First-principles data

[r2SCAN] TaNb4Ni4P4 (I4/m, #87), (110)-oriented surface, no spin: surface energy = 2.1 J/m²
[r2SCAN] EuTa2S6 (P-1, #2): volume = 23 Å³ per atom
[r2SCAN] Co2NbSi (Cm, #8): formation energy = -0.4 eV per atom
[r2SCAN+rVV10] Sc3MgPtP5 (P3m1, #156): volume = 18 Å³ per atom
[r2SCAN+rVV10] InHfPSe6 (P-1, #2): formation energy = -0.7 eV per atom
[r2SCAN+rVV10] Na2MgAs2 (P4/mbm): shear modulus = 26 GPa, Young's modulus = 64 GPa
[r2SCAN+rVV10] NbWS4 (Pmma, #51): density = 5.94 g/cm³, cohesive energy = 5.63 eV/atom, states at Fermi level = 0.384 per eV per atom
[r2SCAN] ScSi3N5 (P21/m): calculated least direct gap = 1.00 eV